Computed values

rev-vdW-DF2 gives BBB adsorbed on Rh(111) a minimum adsorbate–surface B–Rh distance of 1.96 angstrom and a boron–boron bond length in the adsorbate of 1.69 angstrom.